Calculated properties

## BN in Fmm2, -2% biaxial strain in the (010) plane
r2SCAN+rVV10 results
longest B–X distance (X = first-shell neighbor): 1.416 Å
ε_zz (z normal to the (010) plane): -0.209 %

## B3As2Sb in Imm2, -1.5% uniaxial strain along [010]
GGA-PBEsol results
longest B–X distance (X = first-shell neighbor): 2.245 Å
strain averaged over the two transverse directions: 0.223 %

## B₃NP₂ in Imm2, +3% [010] uniaxial strain
r2SCAN meta-GGA results
longest B–X distance (X = first-shell neighbor): 1.743 Å
strain averaged over the two transverse directions: -0.391 %

## TiAgB in Cmcm, under biaxial strain of -2.4% in the (100) plane
r2SCAN meta-GGA results
longest B–X distance (X = first-shell neighbor): 1.727 Å
ε_zz (z normal to the (100) plane): 2.257 %